DFT results

formula	space group	system	theory	remark	result
the first transition state in the aqueous cleavage of the Si-N bond of SiF3-N(SiH3)2 (a cluster model of silicon nitride) by H3PO4	-	1 further explicit water, etchant at 1 mol/L, associative path; at this point: Si-O forms	ωB97M-V/SMD//B3LYP-D4	-	Si(central)–N(leaving) Wiberg index 0.81; IAO net charge q(Si) of the central atom 2.02 e; IAO charge q(N) of the leaving atom -1.35 e; WBI(Si–O, forming) 0.17
bixbyite In2O3	Ia-3	Hf on In's site next to Mg on In's site, charge 0, on the In site with 6 O at 2.13 to 2.23 Å and the In site with 6 O at 2.18 Å, atom: Mg with 6 O at 2.11 to 2.25 Å, part of the defect	r2SCAN ΔSCF	such values missed their lab check, which had only other elements; the frozen core may make Mg's shifts 10 to 20% too large	Mg 2p core-level binding energy shift relative to substitutional Mg on the In site in charge state -1 0.53 eV; initial-state contribution to the Mg 2p core-level shift relative to substitutional Mg on the In site in charge state -1 0.51 eV; Mg 2p XPS shift due to final-state effects (referenced to magnesium substituting for indium in the -1 charge state) 0.02 eV
initially unpassivated molybdenum (211) surface with sulfur adsorbed to an areal density of 1.0 atoms/nm²	-	0.97 nm² slab cell	r2SCAN+rVV10	r2SCAN+rVV10's magnetism here may be an artefact	mean QTAIM (Bader) atomic charge of added S bonded to 4 Mo -0.98 e; mean bonded S-Mo interatomic distance, added S attached to 4 Mo 2.527 Å
bare β-Ga2O3(010)	-	F atom (bonded to 2 Ga of the surface) of reacted HF (split into F (on Ga) and H (on O)), coverage 0.73 per nm²	HSE06 ΔSCF on r2SCAN+rVV10 geometries	its lab check passed, but had no case like this; the surface is metastable, as it has a lower form; other products may be lower	F 1s core ionization energy (relative to the vacuum level of the surface with no adsorbate, calibrated using one experimental peak) 691.35 eV
bond-breaking step CHCHCC* → C2H2* + C2* on C54-TiSi2(131) (a < b < c) terminated in Si/Ti	-	-	r2SCAN+rVV10//rev-vdW-DF2	the same calculation in rev-vdW-DF2 missed its lab check	energy barrier for the surface reaction from the adsorbed initial state 1.83 eV
aqueous-phase scission of the Si-N linkage of the cluster Si(NHSiH3)(OH)2-NHSiH3 (model for Si3N4) by HO2⁻, keeping the anion's O-O bond unbroken	-	plus 3 explicit H2O, etchant conc. 1 M, proceeding associatively	ωB97M-V/SMD//B3LYP-D4	this method missed its lab check; ωB97M-V's Si-N barriers are far below those from measured etch rates	Gibbs free energy barrier at 25 °C (largest rise from the reactants or any preceding minimum) 60.5 kJ mol⁻¹; decadic logarithm of the Eyring–Polanyi rate per bond in s⁻¹ at 25 °C with etchant at 1 mol dm⁻³ 2.2; log_10 of the second-order transition-state theory rate constant per bond in M⁻¹ s⁻¹ (25 °C, dilute limit) 3.5
Os adatom on Pd(111)	-	-	PBEsol	the same calculation in r2SCAN+rVV10 missed its lab check on barriers; functionals disagree on its spin	ΔE_hop, easy direction 0.094 eV
fragmentation of surface-bound Co(CO)3(NO) into Co(CO)2(NO) and CO adsorbates on Si-terminated CoSi2(111) after preadsorption of 5.4 × 10¹⁴ Co atoms/cm²	-	slab cell with a surface area of 1.12 nm²	rev-vdW-DF2	this method missed its lab check on clean surfaces' barriers; no saddle was found on the path; it binds differently on the clean surface; the clean surface's value is doubtful	peak energy shift ΔE_peak vs. the clean surface (proposed path, gas-referenced energies) -2.94 eV
zirconium disilicide	Cmcm	F bound to the Zr vacancy, F in 1-fold Si coordination, displaced host Si, vacancy-formation cost included, F sourced from HF → H2 release, removed Zr to elemental Zr	PBEsol on rescaled r2SCAN geometries	not checked against measurements	dissolution energy neglecting zero-point vibrations 4.46 eV; E_sol incl. r2SCAN ZPE 4.41 eV
the reactant complex of the gas-phase reaction HfCpCl3 + Si(NH2)(OSiH3)3 → Hf(NHSi(OSiH3)3)CpCl2 + HCl	-	singlet; second reactant: a molecular model of an amino group on oxide; surface modeled: silicon oxynitride	ωB97X-D3(BJ)	-	hydrogen–chlorine distance for the bond that the reaction forms 2.79 Å; Mayer bond order of the new H–Cl bond made by the reaction 0.00
N2 adsorbed on bare Ti-terminated TiN(111)	-	adsorbed without dissociation, 1.08/nm²	vdW-DF2	the same calculation in r2SCAN+rVV10 missed its lab check; the program warned about an electronic state	adsorption energy, negative when adsorption is favourable -2.64 eV
reaction Ir(MeCp)(cod)* → Ir(MeCp)* + cod* on Ir(211) precovered with 7.7 CO per nm²	-	1.82 nm² cell, cod: 1,5-cyclooctadiene	harmonic transition-state theory on rev-vdW-DF2	this method missed its lab check on clean surfaces' barriers; a lower path may have been missed; DFT didn't follow the whole path; may be too fast, as any rise to the separated fragments isn't counted	log₁₀ of the forward rate constant kf (s⁻¹) at 200 °C -3.3; log₁₀ of the forward rate constant kf (s⁻¹) at 300 °C -0.5; log₁₀ of the forward rate constant kf (s⁻¹) at 400 °C 1.4; log10 of the unblocked reaction probability per gas-surface encounter at 300 °C (no blocking by the layer) -7.7
bare Si0.5Ge0.5(100), with buckled dimers (p(2×2))	-	one impact of a neutral 15 eV Ar atom, incident along the normal, on a line that passes 0.80 Å from Ge at the top and 1.81 Å from Ge 1.5 Å below the top, slab at 0 K, depths below the host's highest atom, negative above it	r2SCAN molecular dynamics	one trajectory, not a mean	projectile dNN (t = 51.5 fs) 2.56 Å; projectile dNN (t = 64.9 fs) 3.20 Å; projectile dNN (t = 91.4 fs) 2.63 Å; projectile dNN (t = 123.9 fs) 2.24 Å; projectile dNN (t = 174.9 fs) 3.18 Å; projectile dNN (t = 204.9 fs) 3.98 Å
ZrSSe monolayer (S-Zr-Se from the bottom) on SnSe2, the upper layer displaced by 5/6 of the long diagonal of the cell relative to AbC CbA stacking	-	sites lettered from the bottom, anions upper-case, strained to a shared lattice, AbC AcB at 1/3	r2SCAN+rVV10	not checked against measurements	total energy relative to the AbC AcB stacking 35.62 meV per unit cell; vertical separation between the closest atomic planes of neighboring layers 3.437 Å; electrostatic potential step Δφ across the slab (vacuum above minus below) -146.1 mV
amorphous In-Ga-Zn oxide (In:Ga:Zn = 1:3:2)	-	Zn atom (neighbours O at 1.94, 1.95 and 2.05 Å; H at 1.76 Å; nearest metal Zn at 2.62 Å; 1.76 Å from the defect) at an O vacancy holding two H (charge +2; as one H on metal and a hydroxyl; the missing O was bonded to 1 Ga and 3 Zn; nearest metals Zn at 1.8 Å, Zn at 1.9 Å, Ga at 2.2 Å, Zn at 2.9 Å and Ga at 3.3 Å)	HSE06 on r2SCAN geometries	such values missed their lab check; a learned potential made the glass; the sign means little, as η is near 1	⁶⁷Zn NQCC (C_Q) -17.1 MHz; quadrupolar asymmetry parameter ηQ 0.88
Li interstitial in a-TeO2	-	charge q = +1, average of all cells	PBEsol on r2SCAN geometries	not checked against measurements; a learned potential made the glass	energy barrier to migrate 10 Å from the most stable site 0.84 eV
near-interface Ga dangling bond with three N back-bonds at SiO2 on both polar faces of Al0.25Ga0.75N	-	0.6 Å into the Al0.25Ga0.75N from interface 1, the metal face, (0001), of Al0.25Ga0.75N against SiO2, total charge 0, reaction: Ga• + H2O → Ga-OH + H	r2SCAN	one path at one site in one model; the released atom ends up bonded, not free; more than one step, with one saddle converged; the products have a lower arrangement; only H's modes are counted, with one too many at the saddle; not checked against measurements	change in forward barrier height due to zero-point energy, for hydrogen -0.180 eV; change in forward barrier height due to zero-point energy, deuterated -0.127 eV; zero-point shift of the backward barrier, protium -0.027 eV; zero-point vibrational energy correction to the reverse activation barrier, deuterium isotope -0.019 eV; zero-point energy contribution to ΔE of reaction, with hydrogen -0.153 eV; reaction ZPE change, products minus reactants, with D -0.108 eV
six-coordinate site of α-AlF3(01-12)	-	ligand transfer F* + Al(CH3)3 → CH3* + AlF(CH3)2, which hands CH3 to a top Al atom (originally bonded to 6 F; already with 1 CH3 in place of as many F), 1.92 nm² slab cell	ωB97M-V//r2SCAN+rVV10	not checked against measurements	pre-reaction adsorption energy, negative for a bound state -1.81 eV
4H-carborundum	-	scandium replacing silicon next to the carbon vacancy, 4H polytype, charge 0, spin 1/2, on the hexagonal site of C and the quasi-cubic site of Si, about Cs symmetry, nucleus: Si with 4 C at 1.88 to 1.89 Å, 6.28 Å from the atom with the most spin, mean of 2 alike	DD-PBE0 on HSE06 geometries	the isotropic part lacks core polarization	Fermi-contact hyperfine coupling a for silicon-29 -14.4 MHz; A_dip(²⁹Si) (A∥ = A_iso + 2A_dip) -1.16 MHz
HfO2	Pca21	F on O's site next to La on Hf's site, charge -1, spin 1/2, on the O site with 3 Hf at a mean 2.10 Å, about C1 symmetry, nucleus: Hf with 7 O at 2.03 to 2.26 Å, 5.74 Å from the atom with the most spin	PBEsol on HSE06 geometries	hardly checked against measurements for such a metal; this charge is never the stable one; the electron may be partly the host's own; the orbital term is left out, and may be large; the isotropic part lacks core polarization	¹⁷⁷Hf Fermi contact hyperfine interaction 16.2 MHz; ¹⁷⁷Hf anisotropic hyperfine parameter b (A∥ = a + 2b) 0.45 MHz
beryllium-doped silicon (Fd-3m) with a substitutional dopant concentration of 3.9×10²⁰ cm⁻³ (0.781 at.%)	-	periodic neutral impurities, r2SCAN lattice of the undoped host, spin-orbit coupling neglected	TASK on r2SCAN geometries	the same calculation in HSE06 missed its lab check	computed bandgap shift upon doping, measured between the host-like band edges -0.107 eV
CO2 adsorbed on Al/Cu-terminated θ-CuAl2(101)	-	-	rev-vdW-DF2	-	adsorption-induced change in zero-point energy -0.01 eV; Bader net charge Q_ads -1.83 e; ΔWF on adsorption, 1.41 nm² per adsorbate 0.08 eV; largest harmonic frequency of the adsorbed species 1293 cm-1
the gas-phase protolysis MoCp2Cl2 + HCOOH → Mo(HCOO)Cp2Cl + HCl	-	-	PBE0-D3(BJ)//ωB97X-D3(BJ)	the same calculation in ωB97M-V missed its lab check on transition metals' reaction enthalpies	enthalpy change of the reaction at 298 K 29.0 kJ mol⁻¹
AlN (space group P6_3mc) doped with 6.7×10²⁰ cm⁻³ of Sn replacing 1.39% of the Al atoms	-	periodic neutral impurities, r2SCAN lattice of the undoped host, spin-orbit coupling neglected	r2SCAN	not checked against measurements; the conduction band edge is ill-defined	shift due to doping of the lowest-lying minority-spin state of the split conduction band minimum (CBM) -0.586 eV; minority-spin CB edge spectral weight in the lowest split component 39 %; dopant-induced shift ΔE of the second-lowest sublevel of the minority-spin conduction-band edge 0.208 eV; spectral weight of the second-lowest-energy component of the split conduction band minimum in the minority-spin channel 57 %